DFT results

MnPt2Pd9 (No. 164), on the lattice of MnPt2Ni9 / r2SCAN / net magnetization: 0.45 Bohr magnetons per atom
HfTi2VO8 (No. 115), +3.6% biaxial strain in the (001) plane / LAK / net magnetization: 0.08 Bohr magnetons per atom
CuLi2Sb (No. 225), on the lattice of NaLi2Sb / HSEsol / net magnetization: 0.00 Bohr magnetons per atom
VAsBr, sheet / PBEsol / net magnetization: 0.20 Bohr magnetons per atom
CdMnSb2 (P4/nmm) / PBE+D2 / net magnetization: 0.00 Bohr magnetons per atom
Mn2SbO4 (No. 2) / r2SCAN / net magnetization: 0.71 Bohr magnetons per atom
γ′-Fe3PdN / PBEsol / net magnetization: 1.61 Bohr magnetons per atom
fcc Ni / LDA / net magnetization: 0.60 Bohr magnetons per atom; vs experimental value: saturation moment per atom = 0.6 μB (fcc)